| compound | symmetry | case | theory | remark | result |
|---|---|---|---|---|---|
| In2AlN3 | Cm | neutral indium-site vacancy (site 3 of 4), supercell size: 36 atoms, reference: pure elements | r2SCAN meta-GGA | - | E_f 6.05 eV |
| CuMnBiSe3 | P21/m | (010) surface, 5.9 Å film | GGA-PBEsol | not the ground state | largest single-site spin moment (m_max) 3.542 Bohr magnetons |
| ordered ZnGeSb0.5As1.5 | C2 | - | GGA-PBEsol | - | cell volume per atom 23.8 A^3/atom |
| Fe3Sn | P63/mmc | silicon-for-tin substitution, 1 out of 6 | HSE06 hybrid DFT | doubtful: the cells may differ in a second way, such as a distortion that only some of them made, so their differences needn't come from the stated change | cell spin magnetic moment 53.04 Bohr magnetons; largest single-site spin moment (m_max) 3.147 Bohr magnetons |
| In2SnTe | I-42d | phosphorus-for-tin substitution, 1 out of 8 | GGA-PBEsol | - | a-axis lattice constant 6.622 Å; c lattice constant 12.94 Å; mean distance between the dopant and its 4 nearest neighbours 2.613 Å; volume change per atom -1.639 % |
| Nb2RuPd5 | Pbam | - | GGA-PBEsol | - | DOS within ~0.4 eV of EF 0.632 states/eV per atom |
| NiCu2 | P-3m1 | - | r2SCAN+rVV10 | - | formation energy 0.02 eV/atom |
| ordered Ag2Te0.5Se0.5S2 | Cm | - | BEEF-vdW | - | reflectance at 589 nm 40.16 %; refractive index n (λ = 589 nm) 3.151; 589 nm extinction coefficient 1.958; refractive index n (λ = 193 nm) 1.235; 193 nm extinction coefficient 1.532 |
| TiNi3Zn2 | P-3m1 | - | WC | - | DOS within ~0.4 eV of EF 0.695 states/eV per atom |
| (110) Ta4Mn surface | I4/m | slab thickness = 10.2 Å | GGA-PBEsol | - | work function Φ 4.20 eV |
| ordered Mg0.25Cd0.25Zn0.5Se | Pmm2 | - | HSE06 hybrid DFT | - | a-axis lattice constant 4.141 Å; b lattice parameter 4.144 Å; c lattice constant 11.81 Å |
| HfPt4S2Se8 | Cm | two-dimensional (2D) nanosheet, N = 2 layers | HSE06+D3(BJ) | doubtful | electron affinity (EA) 4.58 eV |
| TiCr2Mn | F-43m | tin-for-chromium substitution (next to 4 Cr and 4 Ti), 1 out of 16 | GGA-PBEsol | - | DOS within ~0.4 eV of EF 0.764 states/eV per atom |
| CaMgF4 | C2/c | - | r2SCAN+D4 | - | cell volume per atom 12.2 A^3/atom |
| ordered Ga0.5Al0.5N | P3m1 | silicon-for-nitrogen substitution (site 7 of 8), 12.5% Si-doped | r2SCAN meta-GGA | - | a-axis lattice constant 3.157 Å; c lattice constant 21.81 Å; mean distance between the dopant and its 4 nearest neighbours 2.422 Å; volume change per atom 7.823 % |
| (0001) Fe2Co3 surface | R-3m | slab thickness = 12.1 Å | WC | - | magnetic moment 2.09 μB/atom |